* an isolated pair of neutral Sr and Sb atoms, lowest electronic state found, relative to the separate atoms: scalar-relativistic LDA (remark: not checked against measurements) energy relative to the separated atoms at R = 2.2 Å 1.117 eV, energy relative to the separated atoms at R = 2.4 Å -0.428 eV, energy relative to the separated atoms at R = 2.6 Å -1.334 eV, energy relative to the separated atoms at R = 2.8 Å -1.708 eV
* isolated neutral I–Hg atom pair, lowest state found, referenced to the free atoms: scalar-relativistic PBE0 (remark: not checked against measurements) energy relative to the separated atoms at R = 2.6 Å -0.654 eV
* isolated neutral Sb–Te atom pair, lowest state found, referenced to the free atoms: scalar-relativistic r2SCAN (remark: not checked against measurements) energy relative to the separated atoms at R = 1.4 Å 58.48 eV, energy relative to the separated atoms at R = 1.5 Å 39.23 eV, energy relative to the separated atoms at R = 1.6 Å 25.91 eV, energy relative to the separated atoms at R = 1.8 Å 9.984 eV, energy relative to the separated atoms at R = 2 Å 2.228 eV, energy relative to the separated atoms at R = 2.2 Å -1.266 eV
* isolated neutral Cu–Hf atom pair, lowest state found, referenced to the free atoms: scalar-relativistic Hartree-Fock (remark: not checked against measurements; lacks spin-orbit coupling, which matters here) energy relative to the separated atoms at R = 1.6 Å 10.50 eV, energy relative to the separated atoms at R = 1.8 Å 5.273 eV, energy relative to the separated atoms at R = 2 Å 2.637 eV, energy relative to the separated atoms at R = 2.2 Å 1.175 eV
* isolated neutral Cu–Pb atom pair, lowest state found, referenced to the free atoms: scalar-relativistic ωB97M-V (remark: not checked against measurements; lacks spin-orbit coupling, which matters here) energy relative to the separated atoms at R = 1.6 Å 12.22 eV, energy relative to the separated atoms at R = 1.8 Å 3.722 eV, energy relative to the separated atoms at R = 2 Å 0.122 eV, energy relative to the separated atoms at R = 2.2 Å -1.330 eV
* isolated neutral N–Kr atom pair, lowest state found, referenced to the free atoms: scalar-relativistic LDA (remark: not checked against measurements) energy relative to the separated atoms at R = 0.9 Å 72.17 eV, energy relative to the separated atoms at R = 1 Å 43.11 eV, energy relative to the separated atoms at R = 1.1 Å 25.77 eV, energy relative to the separated atoms at R = 1.2 Å 15.51 eV, energy relative to the separated atoms at R = 1.3 Å 9.479 eV, energy relative to the separated atoms at R = 1.4 Å 5.946 eV
* isolated neutral Pt–Bi atom pair, lowest state found, referenced to the free atoms: scalar-relativistic MP2 (remark: not checked against measurements; lacks spin-orbit coupling, which matters here) energy relative to the separated atoms at R = 2 Å -0.282 eV, energy relative to the separated atoms at R = 2.2 Å -2.776 eV, energy relative to the separated atoms at R = 2.4 Å -3.206 eV
* isolated neutral Mg–W atom pair, lowest state found, referenced to the free atoms: scalar-relativistic CCSD(T) (remark: not checked against measurements; lacks spin-orbit coupling, which matters here) energy relative to the separated atoms at R = 1.6 Å 10.97 eV, energy relative to the separated atoms at R = 1.8 Å 5.365 eV, energy relative to the separated atoms at R = 2 Å 2.209 eV, energy relative to the separated atoms at R = 2.2 Å 0.519 eV, energy relative to the separated atoms at R = 2.4 Å -0.299 eV, energy relative to the separated atoms at R = 2.6 Å -0.615 eV
* an isolated pair of neutral B and Re atoms, lowest electronic state found, relative to the separate atoms: scalar-relativistic PBE0 (remark: not checked against measurements) energy relative to the separated atoms at R = 0.2 Å 5996.2 eV, energy relative to the separated atoms at R = 0.25 Å 3650.6 eV, energy relative to the separated atoms at R = 0.3 Å 2383.8 eV, energy relative to the separated atoms at R = 0.35 Å 1617.2 eV, energy relative to the separated atoms at R = 0.4 Å 1124.1 eV, energy relative to the separated atoms at R = 0.45 Å 800.0 eV
* isolated neutral Mn–La atom pair, lowest state found, referenced to the free atoms: scalar-relativistic PBE0 (remark: not checked against measurements) energy relative to the separated atoms at R = 0.7 Å 647.4 eV, energy relative to the separated atoms at R = 0.8 Å 387.9 eV, energy relative to the separated atoms at R = 0.9 Å 230.4 eV, energy relative to the separated atoms at R = 1 Å 137.6 eV, energy relative to the separated atoms at R = 1.1 Å 83.21 eV, energy relative to the separated atoms at R = 1.2 Å 50.51 eV
* an isolated pair of neutral Cl and Ta atoms, lowest electronic state found, relative to the separate atoms: scalar-relativistic PBE0 (remark: not checked against measurements) energy relative to the separated atoms at R = 0.7 Å 543.8 eV, energy relative to the separated atoms at R = 0.8 Å 333.3 eV, energy relative to the separated atoms at R = 0.9 Å 206.4 eV
* an isolated pair of neutral Tc and Ta atoms, lowest electronic state found, relative to the separate atoms: scalar-relativistic CCSD(T) (remark: not checked against measurements; lacks spin-orbit coupling, which matters here; less sure, as one determinant describes the pair poorly) energy relative to the separated atoms at R = 1.3 Å 39.89 eV, energy relative to the separated atoms at R = 1.4 Å 20.46 eV, energy relative to the separated atoms at R = 1.5 Å 8.708 eV, energy relative to the separated atoms at R = 2 Å -4.431 eV
* isolated neutral Na–Al atom pair, lowest state found, referenced to the free atoms: scalar-relativistic ωB97M-V (remark: not checked against measurements) energy relative to the separated atoms at R = 0.8 Å 94.00 eV, energy relative to the separated atoms at R = 0.9 Å 57.69 eV, energy relative to the separated atoms at R = 1 Å 36.87 eV, energy relative to the separated atoms at R = 1.1 Å 24.62 eV, energy relative to the separated atoms at R = 1.2 Å 17.16 eV, energy relative to the separated atoms at R = 1.3 Å 12.41 eV
* isolated neutral N–Sn atom pair, lowest state found, referenced to the free atoms: scalar-relativistic r2SCAN (remark: not checked against measurements) energy relative to the separated atoms at R = 1.6 Å -1.078 eV, energy relative to the separated atoms at R = 1.8 Å -2.662 eV
* isolated neutral Li–Sc atom pair, lowest state found, referenced to the free atoms: scalar-relativistic CCSD(T) (remark: not checked against measurements) energy relative to the separated atoms at R = 2.2 Å 0.366 eV, energy relative to the separated atoms at R = 2.4 Å 0.153 eV
* isolated neutral Al–Sb atom pair, lowest state found, referenced to the free atoms: scalar-relativistic Hartree-Fock (remark: not checked against measurements) energy relative to the separated atoms at R = 2 Å 2.069 eV, energy relative to the separated atoms at R = 2.2 Å 0.364 eV, energy relative to the separated atoms at R = 2.4 Å -0.265 eV
* isolated neutral B–Os atom pair, lowest state found, referenced to the free atoms: scalar-relativistic PBE0 (remark: not checked against measurements; lacks spin-orbit coupling, which matters here) energy relative to the separated atoms at R = 0.7 Å 188.8 eV, energy relative to the separated atoms at R = 0.8 Å 110.0 eV, energy relative to the separated atoms at R = 0.9 Å 64.50 eV, energy relative to the separated atoms at R = 1 Å 37.53 eV, energy relative to the separated atoms at R = 1.1 Å 20.19 eV, energy relative to the separated atoms at R = 1.2 Å 9.698 eV
* an isolated pair of neutral Nb and Re atoms, lowest electronic state found, relative to the separate atoms: scalar-relativistic Hartree-Fock (remark: not checked against measurements; lacks spin-orbit coupling, which matters here) energy relative to the separated atoms at R = 1.8 Å 4.436 eV, energy relative to the separated atoms at R = 2 Å 1.866 eV
* isolated neutral Rb–Nb atom pair, lowest state found, referenced to the free atoms: scalar-relativistic MP2 (remark: not checked against measurements) energy relative to the separated atoms at R = 1.5 Å 26.61 eV, energy relative to the separated atoms at R = 1.6 Å 17.74 eV, energy relative to the separated atoms at R = 1.8 Å 7.836 eV, energy relative to the separated atoms at R = 2 Å 3.427 eV
* an isolated pair of neutral As and Kr atoms, lowest electronic state found, relative to the separate atoms: scalar-relativistic CCSD(T) (remark: not checked against measurements) energy relative to the separated atoms at R = 0.6 Å 1081.4 eV, energy relative to the separated atoms at R = 0.7 Å 601.5 eV, energy relative to the separated atoms at R = 0.8 Å 357.4 eV, energy relative to the separated atoms at R = 0.9 Å 226.0 eV, energy relative to the separated atoms at R = 1 Å 149.3 eV, energy relative to the separated atoms at R = 1.1 Å 100.8 eV
* isolated neutral N–S atom pair, lowest state found, referenced to the free atoms: scalar-relativistic r2SCAN (remark: not checked against measurements) energy relative to the separated atoms at R = 0.8 Å 67.18 eV, energy relative to the separated atoms at R = 0.9 Å 35.01 eV, energy relative to the separated atoms at R = 1 Å 16.09 eV, energy relative to the separated atoms at R = 1.1 Å 5.360 eV, energy relative to the separated atoms at R = 1.2 Å -0.473 eV, energy relative to the separated atoms at R = 1.3 Å -3.413 eV
* isolated neutral Na–Cd atom pair, lowest state found, referenced to the free atoms: scalar-relativistic r2SCAN (remark: not checked against measurements) energy relative to the separated atoms at R = 1.1 Å 61.84 eV, energy relative to the separated atoms at R = 1.2 Å 40.05 eV, energy relative to the separated atoms at R = 1.3 Å 26.42 eV, energy relative to the separated atoms at R = 1.4 Å 17.84 eV, energy relative to the separated atoms at R = 1.5 Å 12.34 eV, energy relative to the separated atoms at R = 1.6 Å 8.665 eV
* an isolated pair of neutral C and Co atoms, lowest electronic state found, relative to the separate atoms: scalar-relativistic CCSD(T) (remark: not checked against measurements) energy relative to the separated atoms at R = 0.35 Å 918.4 eV, energy relative to the separated atoms at R = 0.4 Å 657.3 eV, energy relative to the separated atoms at R = 0.45 Å 476.6 eV, energy relative to the separated atoms at R = 0.5 Å 345.6 eV, energy relative to the separated atoms at R = 0.6 Å 178.9 eV, energy relative to the separated atoms at R = 0.7 Å 92.08 eV
* an isolated pair of neutral Ar and Ga atoms, lowest electronic state found, relative to the separate atoms: scalar-relativistic CCSD(T) (remark: not checked against measurements) energy relative to the separated atoms at R = 2.6 Å 0.331 eV, energy relative to the separated atoms at R = 2.8 Å 0.152 eV, energy relative to the separated atoms at R = 3 Å 0.057 eV, energy relative to the separated atoms at R = 3.25 Å 0.003 eV